Formula  System  Method  Shortest bond from adsorbate Si to surface Rh [Å]  Shortest bond from adsorbate H to surface Rh [Å]
Si2H6 adsorbate on the clean (111) surface of rhodium  coverage 1.01 per nm², reacted: split into Si2H2 (on Rh) and 4 × H (on Rh), 4 Si-H bonds opened  r²SCAN+rVV10  2.25  1.77